Computed values

When Cs4TiGeCl12 in R-3m is calculated with PBEsol (remark: without LO-TO splitting), the maximum zone-center phonon frequency (no LO-TO splitting) is 356 cm-1.
We ran PBEsol on ordered Hf0.75Ti0.25S2 in I-42m (at 9 GPa) and found that its lattice parameter a is 5.956 Å, its c-axis lattice parameter is 12.27 Å, its density ρ is 6.409 g/cm3, its average distance from each atom to its closest neighbor is 2.391 Å, its shortest Hf–neighbor distance in the first coordination shell is 2.448 Å and its first-shell Hf bond distance (max.) is 2.585 Å.